First-principles data

formula, symmetry, functional, result
ordered Tl₂Te₀.₅Se₂.₅, #87, r2SCAN+rVV10, N_6s(EF) of Tl in states/(eV·Tl atom) 0.34; N_6p(EF) of Tl in states/(eV·Tl atom) 0.12; N_5s(EF) of Te in states/(eV·Te atom) 0.021; N_5p(EF) of Te in states/(eV·Te atom) 0.35; N_4p(EF) of Se in states/(eV·Se atom) 0.56
scandium disilicide, #63, DFT-r2SCAN, N_3d(EF) of Sc in states/(eV·Sc atom) 0.49; N_3p(EF) of Si in states/(eV·Si atom) 0.23
La₄Ir₂Se, #166, r2SCAN+rVV10, N_5d(EF) of La in states/(eV·La atom) 0.37; N_4f(EF) of La in states/(eV·La atom) 0.034; N_5d(EF) of Ir in states/(eV·Ir atom) 0.056; N_4p(EF) of Se in states/(eV·Se atom) 0.023
HfPdAu₆, #12, DFT-r2SCAN, N_5d(EF) of Hf in states/(eV·Hf atom) 1.00; N_4d(EF) of Pd in states/(eV·Pd atom) 0.36; N_5d(EF) of Au in states/(eV·Au atom) 0.11
CoNi7Si8, P-1, DFT-r2SCAN, N_3d(EF) of Co in states/(eV·Co atom) 0.43; N_3d(EF) of Ni in states/(eV·Ni atom) 0.23; N_3p(EF) of Si in states/(eV·Si atom) 0.15
TiNb₄V, #2, DFT-r2SCAN, N_3d(EF) of Ti in states/(eV·Ti atom) 1.23; N_4d(EF) of Nb in states/(eV·Nb atom) 1.10; N_3d(EF) of V in states/(eV·V atom) 1.19
HfAu₆Zn, #12, DFT-r2SCAN, N_5d(EF) of Hf in states/(eV·Hf atom) 0.79; N_5d(EF) of Au in states/(eV·Au atom) 0.078; N_3d(EF) of Zn in states/(eV·Zn atom) 0.004
V₄Mo₅Cr, #123, DFT-r2SCAN, N_3d(EF) of V in states/(eV·V atom) 0.52; N_4d(EF) of Mo in states/(eV·Mo atom) 0.37; N_3d(EF) of Cr in states/(eV·Cr atom) 0.45
La₂LuS₃, #164, DFT-r2SCAN, N_5d(EF) of La in states/(eV·La atom) 0.77; N_4f(EF) of La in states/(eV·La atom) 0.20; N_5d(EF) of Lu in states/(eV·Lu atom) 0.53; N_4f(EF) of Lu in states/(eV·Lu atom) 0.002; N_3p(EF) of S in states/(eV·S atom) 0.063
Ca₆ZnGa₃, #11, DFT-r2SCAN, N_3d(EF) of Ca in states/(eV·Ca atom) 0.29; N_3d(EF) of Zn in states/(eV·Zn atom) 0.005; N_4s(EF) of Ga in states/(eV·Ga atom) 0.031; N_4p(EF) of Ga in states/(eV·Ga atom) 0.20
CaSn₂Te₄, #63, r2SCAN+rVV10, N_3d(EF) of Ca in states/(eV·Ca atom) 0.015; N_5s(EF) of Sn in states/(eV·Sn atom) 0.029; N_5p(EF) of Sn in states/(eV·Sn atom) 0.035; N_5s(EF) of Te in states/(eV·Te atom) 0.006; N_5p(EF) of Te in states/(eV·Te atom) 0.068
Fe₂RhPt, #123, DFT-r2SCAN, N_3d(EF) of Fe in states/(eV·Fe atom) 0.56; N_4d(EF) of Rh in states/(eV·Rh atom) 0.38; N_5d(EF) of Pt in states/(eV·Pt atom) 0.22
LaMg₄In₁₅, #123, DFT-r2SCAN, N_5d(EF) of La in states/(eV·La atom) 0.82; N_4f(EF) of La in states/(eV·La atom) 0.11; N_5s(EF) of In in states/(eV·In atom) 0.11; N_5p(EF) of In in states/(eV·In atom) 0.32
rock-salt scandium phosphide, -, DFT-r2SCAN, N_3d(EF) of Sc in states/(eV·Sc atom) 0.12; N_3p(EF) of P in states/(eV·P atom) 0.080
Ti₈ON₃, #12, DFT-r2SCAN, N_3d(EF) of Ti in states/(eV·Ti atom) 1.11; N_2p(EF) of O in states/(eV·O atom) 0.075; N_2p(EF) of N in states/(eV·N atom) 0.12
LiPtGa₂, #225, DFT-r2SCAN, N_5d(EF) of Pt in states/(eV·Pt atom) 0.15; N_4s(EF) of Ga in states/(eV·Ga atom) 0.041; N_4p(EF) of Ga in states/(eV·Ga atom) 0.28
Y₃Ni₂Ru, #123, DFT-r2SCAN, N_4d(EF) of Y in states/(eV·Y atom) 0.41; N_3d(EF) of Ni in states/(eV·Ni atom) 0.44; N_4d(EF) of Ru in states/(eV·Ru atom) 0.35
La₂RuCu, #11, DFT-r2SCAN, N_5d(EF) of La in states/(eV·La atom) 0.65; N_4f(EF) of La in states/(eV·La atom) 0.061; N_4d(EF) of Ru in states/(eV·Ru atom) 0.29; N_3d(EF) of Cu in states/(eV·Cu atom) 0.065
ZrTi4Co, C2/m, DFT-r2SCAN, N_4d(EF) of Zr in states/(eV·Zr atom) 0.57; N_3d(EF) of Ti in states/(eV·Ti atom) 0.85; N_3d(EF) of Co in states/(eV·Co atom) 0.35
La₅PSe₄, #139, r2SCAN+rVV10, N_5d(EF) of La in states/(eV·La atom) 0.77; N_4f(EF) of La in states/(eV·La atom) 0.17; N_3p(EF) of P in states/(eV·P atom) 0.073; N_4p(EF) of Se in states/(eV·Se atom) 0.065
NiTa₄Te₄, #55, r2SCAN+rVV10, N_3d(EF) of Ni in states/(eV·Ni atom) 1.08; N_5d(EF) of Ta in states/(eV·Ta atom) 1.15; N_5s(EF) of Te in states/(eV·Te atom) 0.010; N_5p(EF) of Te in states/(eV·Te atom) 0.20
BaLaMg₂Ru, #123, DFT-r2SCAN, N_5d(EF) of Ba in states/(eV·Ba atom) 1.20; N_5d(EF) of La in states/(eV·La atom) 0.82; N_4f(EF) of La in states/(eV·La atom) 0.17; N_4d(EF) of Ru in states/(eV·Ru atom) 0.59
YZn₁₁, #141, DFT-r2SCAN, N_4d(EF) of Y in states/(eV·Y atom) 0.68; N_3d(EF) of Zn in states/(eV·Zn atom) 0.006
Mg2Ni2Ga, Immm, DFT-r2SCAN, N_3d(EF) of Ni in states/(eV·Ni atom) 0.46; N_4s(EF) of Ga in states/(eV·Ga atom) 0.070; N_4p(EF) of Ga in states/(eV·Ga atom) 0.55